Compound  Symmetry  Functional  Calculated E$_{gap}$ [eV]
PtGa$_{2}$Se$_{4}$  I4/m, tetragonal  DD-r2SCANH with spin-orbit coupling  2.68